* OH-terminated α-cristobalite SiO2(101) with 4.9 single Si-OH groups per nm², band of the bend of OH bonded to Si (mixed with the Si-O stretch of OH bonded to Si; motion of the slab's own bonds; the lower in wavenumber of 2 such; one mode per cell) at the reacting site before the step O-SiMe3* + AlMe3 → O-AlMe2* + SiMe4 (earlier: SiMe3(NMe2) binds at O-H and loses NMe2 as HNMe2), 1.6 nm² cell: GGA-PBEsol (remark: such values missed their lab check in r2SCAN+rVV10) harmonic frequency 874 cm⁻¹